Computed values

We ran r2SCAN on HSE06 geometries on Ta_Zr–Sr_Zr in monoclinic ZrO₂ [P2₁/c] (charge -2, spin 1/2, about C1 symmetry, nucleus: Zr with 7 O at 2.06 to 2.27 Å, 3.42 Å from the atom with the most spin) (remark: hardly checked against measurements for such a metal; the isotropic part lacks core polarization; in a test radical the isotropic part was over 25% off the all-electron value) and found that its axial hyperfine parameter b of ⁹¹Zr (defined by A∥ = a + 2b) is 0.48 MHz.